According to DFT (r2SCAN), the (001) face of Ti₂CrN₃ (space group #71) (t_film = 8.8 Å) has a density of states within about 0.2 eV of the Fermi level of 0.333 states/eV per atom, a spin polarisation near the Fermi level of -4.84 % and a largest spin moment on one atom of 2.175 μB.